Calculated properties

Calculations on orthorhombic intermetallic Ba<sub>4</sub>Ir (space group Fdd2, No. 43) with r²SCAN yield a worst-axis ρ<sub>0λ</sub> of 61.2 ×10⁻¹⁶ Ω m² and a current spin polarization of 1 %.

Calculations on monoclinic Sc<sub>8</sub>P<sub>3</sub>S<sub>4</sub> (space group C2/m, No. 12) with r²SCAN yield a worst-axis ρ<sub>0λ</sub> of 27.0 ×10⁻¹⁶ Ω m².